Hf2PtS6 (space group P-3m1) by rVV10 -> harmonic mean of the directional hole effective masses 0.973 m0, Voigt–Reuss–Hill shear modulus 28.02 GPa, E_VRH 69.23 GPa, C11 151.1 GPa, C12 34.43 GPa
Ta4W (space group R-3m), using the V4W cell parameters by DFT-r2SCAN -> average distance from each atom to its closest neighbor 2.595 Å, average distance from the Ta site to its 14 nearest neighbors 2.789 Å
TaNi5 (space group P-62m), -4.5% axial strain along [0001] at fixed cross-section by r2SCAN+SOC -> N(E) within ~0.2 eV of E_F 0.686 states/eV per atom, strain energy per atom 32.45 meV/atom, uniaxial tensile stress (negative in compression) -21.22 GPa
FrAgCu2Se2 (space group C2/m), (010)-plane biaxial strain: -1% by DFT-PBEsol -> static k value 7.4
SrCd4Se2S3 (space group Immm) by r2SCAN+rVV10+SOC -> average electron effective mass 0.36 m0
K2TaNbO6 (space group Imm2), (010)-plane biaxial strain: -2% by N12 (remark: doubtful: the cell's symmetry or starting geometry may have kept it from a lower structure) -> ε_∞ (isotropic average) 5.768
ScIrCoIn (space group F-43m) by DFT-HSE06 -> E_f -0.48 eV atom⁻¹
Pb2TiNbO6 (space group P4/mmm), +2% (001) biaxial strain, out-of-plane dimension fixed by DFT-PBEsol -> N(E) within ~0.2 eV of E_F 0.262 states/eV per atom, strain energy per atom 13.55 meV/atom, mean in-plane normal stress in the tension-positive convention 8.086 GPa